{"formula": "Cu2PdSiS4", "sg": "I-42m, No. 121", "xc": "r²SCAN", "first-neighbor distance r(Si–S) [angstrom]": 2.13, "first-neighbor distance r(Cu–S) [angstrom]": 2.29, "first-neighbor distance r(Pd–S) [angstrom]": 2.40}
{"formula": "MnCuAu4", "sg": "P4/mmm, No. 123", "xc": "r²SCAN", "V_zz(Mn) [×10²¹ V/m²]": 0.88, "EFG asymmetry parameter η at the Mn site": 0.00, "absolute value of the nuclear quadrupole coupling constant of manganese [MHz]": 7.04, "highest pure quadrupole resonance frequency of manganese [MHz]": 2.11, "V_zz(Cu) [×10²¹ V/m²]": 0.19, "EFG asymmetry parameter η at the Cu site": 0.00}
{"formula": "CsHf2Cl9", "sg": "P2/c", "xc": "r2SCAN+rVV10", "first-neighbor distance r(Hf–Cl) [angstrom]": 2.33, "first-neighbor distance r(Cs–Cl) [angstrom]": 3.57}
{"formula": "Sr3Ni4Ga4", "sg": "I-43m, No. 217", "xc": "r²SCAN", "elastic shear modulus [GPa]": 39.6, "Young modulus [GPa]": 101, "Poisson ratio (ν)": 0.28, "density ρ [g/cm³]": 6.05, "bulk modulus [GPa]": 75.3, "elastic anisotropy index Aᵁ": 0.01}